Computed values

compound; symmetry; system; theory; remark; ⁶⁹Ga A-tensor eigenvalue of least magnitude [MHz]; middle principal value of A(⁶⁹Ga) by magnitude [MHz]; ⁶⁹Ga principal hyperfine coupling constant (largest in magnitude) [MHz]
wurtzite GaN; P63mc; Mn on Ga's site next to a vacancy of N, charge +1, spin 2, about Cs symmetry, nucleus: Ga with 4 N at 1.94 to 1.98 Å, 3.19 Å from the atom with the most spin, mean of 2 alike; HSE06; the isotropic part lacks core polarization; 15.5; 15.9; 19.3
beta-Ga2O3; -; defect pair of N replacing O and Cl replacing O, charge +1, spin 1/2, on the O site with 3 Ga at a mean 1.91 Å and the O site with 3 Ga at a mean 1.87 Å, about C1 symmetry, nucleus: Ga with 1 N at 1.93 Å, 4 O at 1.93 to 2.12 Å and 1 Cl at 2.41 Å, 1.93 Å from the atom with the most spin; HSE06; the isotropic part lacks core polarization; -123; -128; -130